- AgSbTeSe in I4̄m2: SevenNet-l3i5 (machine-learned potential) (remark: doubtful: the cell and its end members may not have kept one structure) mixing energy relative to AgSbTe₂ and AgSbSe₂ in the P4/mmm structure 11.46 meV atom⁻¹